{"compound": "CaPtAl4", "space_group": "Cmcm", "system": "(110) surface, 12.1 Å film", "method": "HSE06", "remark": "doubtful: it includes the strain energy of another functional's geometry", "surface energy [J/m²]": 1.32}
{"compound": "ZrVRh6", "space_group": "P4/mmm", "system": "Mo substituting for V, 1 in 4", "method": "HSE06", "substitution energy E_sub [eV]": 0.55}
{"compound": "Ir2InO6", "space_group": "P-31m", "system": "(11-20) surface, 5.1 Å film", "method": "SevenNet-l3i5 (machine-learned potential)", "surface energy [J/m²]": 1.07}
{"compound": "CuSeO4", "space_group": "C2/c", "system": "Ta substituting for Se, 1 in 6", "method": "r2SCAN", "net spin magnetic moment per cell [Bohr magnetons]": 5, "max. atomic spin moment m_s [Bohr magnetons]": 0.693}
{"compound": "triclinic Ge2 S3 Si1 Sn1 Te5", "space_group": "P1, No. 1", "method": "PBEsol+D3(BJ)", "remark": "doubtful: it includes the strain energy of another functional's geometry", "enthalpy of mixing ΔH_mix from the P4̄ end members SnGe₂SiTe₈ and SnGe₂SiS₈ [meV per atom]": 5.343}
{"compound": "tetragonal Ga2 O6 Sr3", "space_group": "I4/mmm, No. 139", "system": "(101) face, 7.6 Å film", "method": "vdW-DF2", "EA [eV]": 3.58}
{"compound": "orthorhombic Ga4 Ir1 La2 Mg1 Rh2", "space_group": "I2₁2₁2₁, No. 24", "method": "PET-OMAD-S (machine-learned potential)", "ΔH_f [eV per atom]": -0.66}
{"compound": "tetragonal Co1 Cu2 Pt1", "space_group": "I4/mmm, No. 139", "method": "PBEsol", "calculated E_g [eV]": 0.00}
{"compound": "Mg6TiO8", "space_group": "Fm-3m", "system": "Ga substituting for Mg, 1 in 24", "method": "HSE06", "substitution energy E_sub [eV]": 4.05}
{"compound": "monoclinic Cd2 S3 Se3 Zn4", "space_group": "Pm, No. 6", "system": "mercury replacing zinc (HgZn) (site 1 of 4), 1 in 8", "method": "vdW-DF2", "calculated largest spacing between adjacent energy levels near the Fermi level [eV]": 0.708, "calculated HOMO-LUMO energy gap ΔE_HL [eV]": 0.708}
{"compound": "orthorhombic C1 Mo2 N1 Ti2", "space_group": "Imm2, No. 44", "method": "PET-MAD-S 1.6 (machine-learned potential)", "remark": "without LO-TO splitting", "top zone-centre optical mode [cm⁻¹]": 671}
{"compound": "monoclinic Au8 Pd2 Y1", "space_group": "C2/m, No. 12", "system": "(100) face, 14.4 Å film", "method": "WC", "remark": "doubtful: it includes the strain energy of another functional's geometry", "surface energy [J/m²]": 1.53}
{"compound": "monoclinic Gd2 Ge2 O7", "space_group": "C2/m, No. 12", "system": "(110) face, 16.6 Å film", "method": "SCAN+rVV10", "remark": "doubtful: it includes the strain energy of another functional's geometry", "surface energy [J/m²]": 1.09}
{"compound": "monoclinic Ag1 Ge2 Sr2", "space_group": "C2/m, No. 12", "system": "neutral vacancy on the silver sublattice (VAg), 30-atom cell", "method": "PBEsol", "DOS near E_F (about ±0.4 eV) [states/eV per atom]": 0.452}
{"compound": "hexagonal Ba1 Cu2 In1", "space_group": "P6₃/mmc, No. 194", "system": "(101̄0) face, 3.9 Å film", "method": "LDA", "calculated E_g [eV]": 0.00}
{"compound": "trigonal Mo2 N6 V3 Zr1", "space_group": "P3m1, No. 156", "method": "LDA", "remark": "doubtful: it includes the strain energy of another functional's geometry", "ΔH_f [eV per atom]": -1.25}
{"compound": "Li2InGaSe4", "space_group": "I-4", "system": "neutral In vacancy, 40-atom cell", "method": "PBEsol", "net spin magnetic moment per cell [Bohr magnetons]": 1, "max. atomic spin moment m_s [Bohr magnetons]": 0.121}
{"compound": "cubic Al2 Co1 Fe1", "space_group": "Fm3̄m, No. 225", "system": "(110) face, 8.0 Å film", "method": "r2SCAN", "DOS near E_F (about ±0.2 eV) [states/eV per atom]": 0.658, "electron spin polarization in an energy window around E_F [%]": -49.24, "max. atomic spin moment m_s [Bohr magnetons]": 2.611}
{"compound": "orthorhombic Cl2 Li1 O4 Sb3", "space_group": "Amm2, No. 38", "system": "(110) face, 7.5 Å film", "method": "HSE06", "calculated direct band gap [eV]": 3.729}
{"compound": "monoclinic Sn1 Te4 Zr1", "space_group": "P2/m, No. 10", "system": "two-dimensional structure, 1 layer", "method": "HSE06+D3(BJ)", "remark": "doubtful", "DOS near E_F (about ±0.2 eV) [states/eV per atom]": 0.191}
{"compound": "cubic F6 In2 Mn1 Zn1", "space_group": "Fm3̄m, No. 225", "system": "gallium replacing manganese (GaMn), 1 in 4", "method": "r2SCAN", "remark": "doubtful: the moment doesn't fit the electron count, so bands are partly filled on this k-mesh", "net spin magnetic moment per cell [Bohr magnetons]": 14.89, "max. atomic spin moment m_s [Bohr magnetons]": 4.418}
{"compound": "Au1 Ti1 Zn2", "system": "(110) thin film, about 9 Å thick, with Mg for the outermost Zn", "method": "vdW-DF2", "vacuum work function [eV]": 4.30}
{"compound": "monoclinic Co2 Ni3 Pt2", "space_group": "Cm, No. 8", "method": "r2SCAN", "magnetic moment per atom [Bohr magnetons per atom]": 0.92}
{"compound": "tetragonal As1 Ge3 La2 Pd4", "space_group": "P4mm, No. 99", "system": "neutral vacancy on the lanthanum sublattice (VLa) (next to 4 As, 4 Ge and 8 Pd), 30-atom cell, from the pure elements", "method": "BEEF-vdW", "remark": "doubtful: it includes the strain energy of another functional's geometry", "ΔE_f [eV]": 4.20}